We ran B3LYP-D4/C-PCM with no outer waters on [VO2(H3PO4)(H2O)3]+ in aqueous media (distorted octahedral, singlet, ligand bound by 1 phosphoryl O, protonated at phosphoryl O ×3; ligand, in any protonation state: phosphate) and found that its bond length from V to the ligand's phosphoryl O is 1.974 Å, its shortest bond length from V to oxo is 1.596 Å, its longest bond length from V to oxo is 1.616 Å, its shortest bond length from V to water is 2.065 Å and its longest bond length from V to water is 2.461 Å.